Simulation summary

r2SCAN+rVV10 run on Heusler AlCo₂V, point defect Vac_Co⁰, 32 atoms per supercell finished: density of states within about 0.4 eV of the Fermi level = 0.432 states/eV per atom, net spin moment of the cell = 12.99 μB, largest spin moment on one atom = 1.220 μB
PBEsol+D3(BJ) run on AlAuGa (F4̄3m) finished: density of states within about 0.4 eV of the Fermi level = 0.293 states/eV per atom